r2SCAN+rVV10 predicts that the otherwise clean, siloxane-terminated (0001) surface of α-quartz SiO2 at an adsorbed HF coverage of 2.8 nm⁻² (1.44 nm² supercell) (remark: a rebuilt layer, which a real surface needn't reach) has an E_vac(modified) − E_vac(unmodified), each relative to the potential deep in the slab of 0.12 eV.
r²SCAN predicts that the C_i–Ga_Si complex in silicon (Si) (charge 0, C2v symmetry, local vibrational mode: the 2nd highest of 2, mainly a stretch of Ga-C) has a fraction of the mode's kinetic energy localized on the defect's C atom of 0.85, a fractional contribution to the mode kinetic energy from a Ga neighbour 1.90 Å away from the C of the defect of 0.09, a fraction of the mode's kinetic energy on a Si atom 1.82 Å from the defect's C atom (larger fraction of 2 such atoms) of 0.03, a kinetic energy fraction of the mode localized on the smaller contributor of the 2 Si neighbors at 1.82 Å from the defect C of 0.03 and a displacement angle θ relative to ⟨100⟩ (defect C) of 0 degrees.